DFT results

HISS gives ordered Mg0.5Zn0.5S in #156 (superlattice period 1 + 1) a bulk modulus of 70 GPa.
PET-MAD-S 1.6 (machine-learned potential) gives Ir4Ta2ScYSb4 in #4 (superlattice period 2 + 2) a bulk modulus of 133 GPa.